DFT (r2SCAN) predicts that the Au₂TaSbO₆(0 0 1) surface (#12) has a surface energy γ of 0.83 J/m².

DFT (r2SCAN) gives the Zr₃Co₂Pd₂Sn₃(0 0 1) surface (#119) a surface energy γ of 1.48 J/m².